Formula  Symmetry  Method  Result
orthorhombic BaPd2Al  No. 59  DFT-PBEsol  volume 23.1 Å³/atom
tetragonal Sr2PtH4  No. 139  B3PW91  calculated lowest direct band-gap energy E_dir 2.332 eV
trigonal NaAgPtF6  No. 149  DFT-r2SCAN  min. optical phonon freq. at Γ (imag. as negative) -35.23 1/cm; direction-averaged optical dielectric constant 2.532; long-wavelength refractive index n∞ averaged over polarisation directions 1.591; ne − no -0.145
matlockite-type BaFI  P4/nmm  DFT (LDA)  heat of formation -3.21 eV per atom